Computed values

K2NaSbSeS3 (P21); r2SCAN, of the electrons alone, at long wavelengths; birefringence 0.060; refractive index 2.031
Sr8Be2GeSi5B4O28 (P2); r2SCAN, of the electrons alone, at long wavelengths; birefringence 0.014; refractive index 1.699
Pb2TiO6Te (R3); HSE06, of the electrons alone, at long wavelengths; birefringence 0.216; refractive index 2.260
sodium niobate (Pc); r2SCAN, of the electrons alone, at long wavelengths; birefringence 0.080; refractive index 2.204